Calculated properties

crystal; case; functional; remark; result
amorphous phase of In-Ga-Zn-O with 2:2:1 cation stoichiometry; "O atom (bonded to 2 In and 1 Ga; 3.46 Å from the defect) at interstitial H (charge -1; as a hydroxyl; nearest metals In at 2.6 Å, Ga at 2.7 Å, In at 2.8 Å, Ga at 2.8 Å and In at 2.8 Å)"; DFT-r2SCAN; "such values missed their lab check; a learned potential made the glass; metals trap two of the electrons, and in HSE06 such forms are almost never as stable as charge +1; includes a lasting rearrangement of the glass"; "¹⁷O quadrupolar coupling constant C_Q 5.43 MHz; EFG asymmetry parameter η 0.42"
amorphous phase of In-Ga-Zn-O with 3:1:1 cation stoichiometry; "O atom (bonded to 3 In and 1 Zn; 3.92 Å from the defect) at an O vacancy (charge +2; the missing O was bonded to 3 In; nearest metals In at 2.2 Å, In at 2.5 Å, In at 3.1 Å, Ga at 3.5 Å and In at 3.5 Å)"; LAK on r2SCAN geometries; "such values missed their lab check; a learned potential made the glass"; ¹⁷O quadrupolar coupling constant C_Q -2.36 MHz